- K₂Li₂SnTe₄ [Fmm2, no. 42], (110) surface plane, 4.3 Å film: LDA electron affinity 3.9 eV
- Zn₄S₃Te [P4̄m2, no. 115], Te_S× defect (site 2 of 2), 32-atom cell, from the pure elements: r²SCAN-L (remark: doubtful: it includes the strain energy of another functional's geometry) formation energy 1.3 eV
- ZnCdSe4 [P21/c]: PBEsol (remark: doubtful) mean electronic relative permittivity 13.30, long-wavelength refractive index (mean over directions) 3.648
- TiTaAl4 [Cmcm], neutral N interstitial, 36-atom cell, from the pure elements: PET-MAD-S 1.6 (machine-learned potential) formation energy -0.8 eV
- Li₄Al₂GaBSe₈ [C2, no. 5]: r2SCAN volume 22 Å³ per atom
- PtPdNi₂ [R3̄m, no. 166], (112̄0) surface plane, 6.7 Å film: r2SCAN surface energy 2.0 J/m²
- Ta₂WAlC₂ [P3m1, no. 156], V_Al× defect (next to 6 Al, 3 Ta and 3 W), 48-atom cell: HSE06 density of states within about 0.4 eV of the Fermi level 0.243 states/eV per atom
- Ti₅WZn₂ [I4/mmm, no. 139]: PBEsol density of states within about 0.2 eV of the Fermi level 1.392 states/eV per atom, elastic constant C11 225.7 GPa, elastic constant C12 76.70 GPa, elastic constant C13 115.2 GPa, elastic constant C33 153.4 GPa, elastic constant C44 65.42 GPa
- RuRh [P-3m1], (10-11) surface, 9.0 Å film: r²SCAN+SOC density of states within about 0.2 eV of the Fermi level 1.320 states/eV per atom
- Cu₂SiS₃ [Cmc2₁, no. 36], Cd_Cu defect, 1 in 12: r²SCAN+D3(BJ)-ATM net spin moment of the cell 1 μB, largest spin moment on one atom 0.206 μB
- Y2ZnO4 [C2/m], Bi substituting for Y (site 2 of 2), 1 in 8: r2SCAN substitution energy 7.0 eV
- Ag₃Zn₃Al [P6₃/m, no. 176]: r2SCAN lattice constant a 7.486 Å, lattice constant c 4.476 Å, density 8.358 g/cm³, mean distance to the nearest neighbour 2.751 Å, shortest distance between two atoms 2.744 Å